Simulation summary

mBJ predicts that the indium gallium arsenide InGa4As5 (space group Cm) has a calculated band gap of 1.18 eV. When Ga0.8In0.2As (alloy, F-43m) is measured, the band gap is 1.13 eV (film, 300 K, direct; epitaxial single crystal on (100) GaAs, n = 1e17-1e18 cm-3, electroreflectance).

DFT (PBEsol) predicts that Ti4TaC5 (space group I4/m) (at 10 GPa) has a calculated band gap of 0.00 eV.

mTASK predicts that C10H4Cl2N2S (space group P-1) has a calculated band gap of 2.17 eV.

DFT (PBEsol) gives the V-Cu-Ga compound V2CuGa (space group Ama2) a calculated band gap of 0.00 eV.